Computed values

Task: estimate the PBEsol result for CdIn2Se4 (I-42m).
Answer: a 5.764 Å, c-axis length 11.74 Å, mass density 5.601 g cm⁻³, mean NN distance 2.612 Å and smallest interatomic separation 2.605 Å
In experiments on CdIn2Se4 (tetragonal pseudocubic, P-42m), the density is 5.54 g/cm³.

Q: What does PET-OMat-S (machine-learned potential) give for VPtNi (Imm2)?
A: The B0 is 222 GPa.

Task: estimate the PET-MAD-S 1.6+D3(BJ) (machine-learned potential) result for Ga2SeS (C2/m).
Answer: mean atomic volume 23.0 A^3/atom

Q: What does r2SCAN give for the (010) surface of ZrPtSi2 (#26) (6.9 Å thick film)?
A: The mean density of states in a window of roughly ±0.2 eV centred on EF is 0.644 states/eV per atom.